MS-PBEl run on ordered AlP0.25As0.25Sb0.5 (Amm2), neutral Al_Sb, simulation box of 48 atoms finished: net spin moment of the cell = 0.001 μB, largest spin moment on one atom = 0.022 μB